Calculated properties

At the r2SCAN + defect scattering theory level, a F interstitial in tetragonal WSi$_{2}$ [I4/mmm] (remark: not checked against measurements; only the initial slope, as a whole at.% may add far less; may not be converged with the cell's size) shows a residual resistivity in the dilute limit (averaged over directions) of 17.3 μΩ cm per at.%, a residual resistivity in the dilute limit (along a) of 19.1 μΩ cm per at.% and a residual resistivity in the dilute limit (along c) of 13.5 μΩ cm per at.%.